Calculated properties

Q: What does r2SCAN+rVV10 give for wurtzite-structure GaN containing 12.5 at.% lithium and 25 at.% silicon relative to total cations (σ = 0, single SQS configuration, Ga30Si12Li6N48)?
A: The mean Bader charge on Ga atoms is 1.67 e, the mean Bader charge on Li atoms is 0.87 e, the mean Bader charge on Si atoms is 3.14 e and the mean Bader charge on N atoms is -1.94 e.

Q: What does DFT (r2SCAN) give for the fcc Rh(111)/F/fcc Rh(111) junction with 12.4 F atoms per nm² (listed bottom first, close-packed rows parallel across the junction, the two leads twinned) (remark: this method missed its lab check; an idealized interface; it has moments that may be an artifact)?
A: The W_sep,min is 1.45 J/m^2.

Q: What does r2SCAN+rVV10 give for the reaction Mo(NMe2)4 → Mo(NMe2)3* + NMe2* (with further changes of bonds; Mo(NMe2)4 = tetrakis(dimethylamido)molybdenum) on hydroxylated m-ZrO2(-111) with 4.5 × 10¹⁴ bridging OH/cm² (lateral cell area: 1.33 nm²) (remark: its electronic state is in doubt)?
A: The Mo–O separation at the saddle point for the bond that forms is 2.12 Å, the N–Zr separation at the saddle point for the bond that forms is 2.35 Å, the Mo–N separation at the saddle point for the bond that breaks is 3.00 Å and the lower limit on the imaginary-mode wavenumber at the TS is 103 cm⁻¹.

Task: estimate the DFT-PBEsol result for C substituting for Si at the coincidence interface of tetragonal WSi2(110) with Ti-terminated TiN(111) (one solute atom per 0.71 nm², matched at 4:9 surface cells, rotated by 0.2°, TiN strained by 1.2% and 0.4%) (remark: the same calculation in r2SCAN missed its lab check; an idealized interface, with no sites tried inside the TiN; the conductor would break within itself first).
Answer: Rice-Wang strengthening energy per solute atom (positive = strengthening, negative = embrittling), solute remaining on the WSi2 surface 0.19 eV

Q: What does r2SCAN+rVV10//rev-vdW-DF2 give for surface decomposition of CH3CH* to CH3C* + H* on the Si termination of Mo3Si(110) (remark: not checked against measurements)?
A: The ΔE_rxn (species adsorbed separately) is 0.28 eV.

Task: estimate the r2SCAN+rVV10//rev-vdW-DF2 result for the conversion of adsorbed CH2CHCHCH and adsorbed oxygen into adsorbed CHCHCHCH and adsorbed OH on Ru(0001) (remark: not checked against measurements).
Answer: ΔE_rxn (species adsorbed separately) 0.29 eV

Q: What does scalar-relativistic r2SCAN give for an isolated neutral H–Bi atom pair (lowest electronic state found, interaction energy divided by the bare nuclear Coulomb repulsion) (remark: not checked against measurements; lacks spin-orbit coupling, which matters here)?
A: The screening function at an interatomic distance of 1.1 Å is 0.00587, the screening function at an interatomic distance of 1.2 Å is 0.00292, the screening function at an interatomic distance of 1.3 Å is 0.000715, the screening function at an interatomic distance of 1.4 Å is -0.000904 and the screening function at an interatomic distance of 1.5 Å is -0.00206.

Task: estimate the LAK on r2SCAN geometries result for a Ga atom (neighbours O at 1.83, 1.83, 1.90 and 1.90 Å; nearest metal Zn at 3.07 Å; 7.18 Å from the defect) at an O vacancy holding one H (charge 0; as H on metal; the missing O was bonded to 1 Ga and 3 Zn; nearest metals Zn at 2.0 Å, Zn at 2.0 Å, Ga at 2.0 Å, Zn at 2.1 Å and Zn at 3.6 Å) in amorphous Ga-Zn-O with Ga:Zn = 1:1 (remark: a learned potential made the glass; this form is never the stable one in HSE06).
Answer: integrated s spin density within the atom's PAW sphere 0.005 electrons, p component of the local spin magnetization in the PAW sphere 0.005 electrons and on-site d spin population (PAW sphere) 0.001 electrons

Q: What does HSE06-D3(BJ)//r2SCAN+rVV10 give for the reaction AsH3 → AsH2* + H* on Ge(100)-p(2×2) (bare surface, buckled dimers) (lateral cell area: 1.28 nm²) (remark: r2SCAN+rVV10 missed its lab check on barriers; a lower path may exist)?
A: The activation barrier from the adsorbed state is 0.50 eV and the apparent activation energy relative to the separated reactants is -0.47 eV.

Q: What does r2SCAN+rVV10 give for single Cr adatom on a free-standing pristine GaSe monolayer (at the global energy minimum)?
A: The atom–sheet distance, measured from the sheet's mid-plane is 0.00 Å, the Bader partial charge of chromium is 0.64 e, the μ_Cr (Hirshfeld) is 3.42 μB, the total magnetization is 4 μB, the d_min(Cr–Ga) is 2.43 Å and the d_min(Cr–Se) is 2.55 Å.

Q: What does r2SCAN with semicore states give for an O atom (bonded to 1 Ga and 2 Zn at 1.79 to 1.96 Å) in melt-quenched amorphous InGaZnO4 (quench rate 270 K/ps) (pristine, quenched model 7) (remark: such values missed their lab check; a learned potential made the glass)?
A: The ¹⁷O quadrupole coupling constant (C_Q) is 5.54 MHz.

Task: estimate the DFT (r2SCAN) result for an In atom (bonded to 5 O at 2.02 to 2.30 Å) (the lower in coupling of 2 such) in amorphous In-Zn oxide (In:Zn = 1:1) (defect-free, quenched sample 1) (remark: such values missed their lab check, which had only other elements; a learned potential made the glass; the sign means little, as η is near 1).
Answer: ¹¹⁵In nuclear quadrupole coupling constant (C_Q) -296 MHz and electric field gradient asymmetry parameter 0.96

Q: What does DFT (r2SCAN) give for Al at the coincidence interface of Mo(110) with Ta-terminated WC-type TaN(0001) (one solute atom per 1.05 nm², matched at 15:14 surface cells, rotated by 0.4°, TaN strained by 1.4% and -0.7%) (remark: this method missed its lab check; an idealized interface, with no sites tried inside the TaN; the host has moments that may be an artifact)?
A: The Rice-Wang strengthening energy per solute atom (positive = strengthening, negative = embrittling), solute remaining on the TaN surface is 0.32 eV and the change in work of separation per unit area, solute on the TaN fracture surface is 0.05 J/m^2.

Task: estimate the transition-state theory on r2SCAN+rVV10 result for the reaction Ru(PhEt)(Et-chd) → Ru(PhEt)* + Et-chd (Ru(PhEt)(Et-chd) = (1-ethyl-1,4-cyclohexadiene)(ethylbenzene)ruthenium) on Cu2O(100) with bridging OH at an areal density of 5.6/nm², standing in for copper's native oxide (1.43 nm² slab cell, gas phase at 10 Pa) (remark: this method missed its lab check on sticking probabilities; a higher saddle may lie on the way; a lower path may exist; crowded by its periodic images; with estimated vibrations).
Answer: Arrhenius activation energy of the surface reaction starting from the adsorbed state at 250 °C 2.42 eV, log10 of the frequency factor for reaction of the adsorbed molecule in s⁻¹ at 250 °C 12.2 and decadic logarithm of the rate coefficient in s⁻¹ for reaction out of the adsorbed state at 250 °C -11.2

Task: estimate the r2SCAN ΔSCF result for an Al atom (bonded to 4 O at 1.73 to 1.80 Å; 2.7 Å into the amorphous Al2O3 from the electrode's outer plane) in a stack of amorphous Al2O3 layer between (001)-oriented TiN electrodes (remark: atoms' shifts narrowly missed their lab check; one small model of the interface; the stack has a lower, rebuilt form; the oxide's binding energies are probably too high).
Answer: E_B(Al 2p) relative to E_F, calibrated to one measured peak 75.28 eV

Q: What does hybrid DFT (HSE06) give for N(O) in A-La2O3 (at the 1a Wyckoff position with 6 La + 6 O neighbours, average distance 2.94 Å) (remark: this charge state isn't settled)?
A: The minimum N–O interatomic distance in charge state +3 is 1.25 Å, the displacement of N from the lattice site in charge state +3 is 0.26 Å, the minimum N–O interatomic distance in charge state +2 is 1.37 Å, the displacement of N from the lattice site in charge state +2 is 0.15 Å, the minimum N–La interatomic distance in charge state 0 is 2.77 Å and the displacement of N from the lattice site in charge state 0 is 0.00 Å.